Simulation summary

[mBEEF] LuWO4Cl in P-1, neutral Cl vacancy (VCl), 42-atom host supercell, chemical potentials taken from the elemental phases (remark: doubtful: it includes the strain energy of another functional's geometry): defect formation enthalpy ΔH_f = 3.21 eV
[mBEEF] HC2N3 in Cmc21, neutral N self-interstitial (N_i), 48-atom host supercell, chemical potentials taken from the elemental phases (remark: doubtful: it includes the strain energy of another functional's geometry): defect formation enthalpy ΔH_f = 7.53 eV
[MACE-MPA-0 (machine-learned potential)] Mg3RhAl3Si2 in P31m, neutral antisite Si on the Mg sublattice (SiMg), 54-atom host supercell, chemical potentials taken from the elemental phases: defect formation enthalpy ΔH_f = 0.99 eV
[rMS-RPBEl] RuCuZn2 in P4/mmm, neutral Zn vacancy (VZn), 32-atom host supercell, chemical potentials taken from the elemental phases (remark: doubtful: it includes the strain energy of another functional's geometry): defect formation enthalpy ΔH_f = 2.42 eV
[hybrid DFT (HSE06)] Sr2CaLaIr in P4/mmm, neutral Sr vacancy (VSr), 30-atom host supercell, chemical potentials taken from the elemental phases (remark: doubtful: it includes the strain energy of another functional's geometry): defect formation enthalpy ΔH_f = 1.29 eV
[MACE-MPA-0 (machine-learned potential)] Cr3MnGa2 in P4mm, neutral Cr-on-Mn antisite, 24-atom cell, from the pure elements: defect formation enthalpy ΔH_f = 0.27 eV
[PET-MAD-S 1.6 (machine-learned potential)] La2Nb2O5S2 in I4/mmm, neutral S vacancy, 33-atom cell, from the pure elements: defect formation enthalpy ΔH_f = 4.83 eV
[DFT (PBEsol)] MgPd5Te in P4/mmm, neutral antisite Pd on the Te sublattice (PdTe), 28-atom host supercell, chemical potentials taken from the elemental phases: defect formation enthalpy ΔH_f = 2.83 eV